Calculated properties

Mo (space group Im3̄m, No. 229), unsupported Ø 1.26 nm nanowire with [100] axial orientation, made, 25 atoms per unit cell by PBEsol on rescaled r2SCAN geometries (remark: this method missed its lab check on elements' work functions) => Φ 4.26 eV